According to HSE06, TlLaO3 [No. 11] has a magnetic moment of 0.00 μB per atom.

According to r2SCAN+rVV10, SrLaBi [No. 139] (remark: the magnetic order is undecided) has a magnetic moment of 0.22 μB per atom.

At the HSE06 level, AgCu2SbTe4 [I-42m] shows a magnetic moment of 0.00 μB per atom.

At the r2SCAN+rVV10 level, AgSn4Se5 [No. 87] shows a magnetic moment of 0.00 μB per atom.